Calculated properties

Calculations on monoclinic La4ZrSc3Bi2Sb2 (C2) with HSEsol (remark: doubtful: the cell and its end members may not have kept one structure) yield a ΔE_mix vs. I4mm La2Sc2BiSb and I4mm La2Zr2BiSb of 7.791 meV/atom.